First-principles data

compound  symmetry  functional  frequency of the softest optical mode at the Brillouin-zone center [1/cm]  wavenumber of the highest vibrational mode at the Brillouin zone center with TO–LO splitting [1/cm]
cotunnite (PbCl2)  -  r2SCAN+rVV10  26  226
BiGaSe3  C2/m  r2SCAN+rVV10  -31  279